DFT results

According to optB88-vdW//rev-vdW-DF2, SiH₄ adsorbed on the Rh(111) surface precovered with 9.9 × 10^14 Si atoms/cm² (1.01 nm² cell) (remark: the same calculation in rev-vdW-DF2 missed its lab check on clean surfaces) has an energy of adsorption (negative = exothermic) of -0.29 eV.

At the ωB97M-V//r2SCAN+rVV10 level, SiMe3(NHSiMe3) adsorbed on hydroxylated monoclinic HfO2(-111), with 2.3 terminal OH and 2.3 bridging OH per nm² (coverage 0.76 per nm², intact) (remark: not checked against measurements) shows an adsorption energy, defined as E(adsorbate/surface) − E(surface) − E(free adsorbate) of -1.47 eV.

According to ωB97M-V//r2SCAN+rVV10, H2O adsorbed on GaN(10-10), with one OH on each top Ga and one H on each top N (coverage 1.01 per nm², intact) (remark: not checked against measurements) has an adsorption energy, defined as E(adsorbate/surface) − E(surface) − E(free adsorbate) of -0.63 eV.

At the ωB97M-V//r2SCAN+rVV10 level, F₂(ads) on a-SiO₂, OH site density 4.1 /nm² (coverage 0.69 per nm², intact) (remark: the same calculation in r2SCAN+rVV10 missed its lab check; one small patch, and a learned potential made the glass; the surface is metastable, as it has a lower form; at best metastable, as a reacted form is lower in r2SCAN+rVV10) shows an adsorption energy, defined as E(adsorbate/surface) − E(surface) − E(free adsorbate) of 0.20 eV.

According to r2SCAN+rVV10//rev-vdW-DF2, SiH₄ adsorbed on the Mo(110) surface precovered with 10.7 × 10^14 O atoms/cm² (1.12 nm² cell) (remark: the same calculation in rev-vdW-DF2 missed its lab check on clean surfaces; an adsorbed state may be short-lived; it may split as it lands; the layer has a lower arrangement that the search missed) has an energy of adsorption (negative = exothermic) of -0.79 eV.

At the optB88-vdW//rev-vdW-DF2 level, Co(0001) with adsorbed CH₃CH(CH₃)OH (remark: the same calculation in rev-vdW-DF2 missed its lab check) shows an energy of adsorption (negative = exothermic) of -0.78 eV and a reaction energy to form it from the gases CH₄, H₂O and H₂ of 1.34 eV.

At the RPBE//rev-vdW-DF2 level, SiH2Cl2 adsorbed on Si-terminated CoSi2(111) (remark: the same calculation in rev-vdW-DF2 missed its lab check) shows an energy of adsorption (negative = exothermic) of 0.18 eV and a reaction energy to form it from the gases HCl, SiH₄ and H₂ of -1.24 eV.

At the r2SCAN+rVV10 level, Pt(MeCp)Me3 adsorbed on fluorinated α-Al2O3(0001), with 15.3 bridging F per nm² (coverage 0.73 per nm², intact) (remark: not checked against measurements) shows an adsorption energy, defined as E(adsorbate/surface) − E(surface) − E(free adsorbate) of -0.47 eV.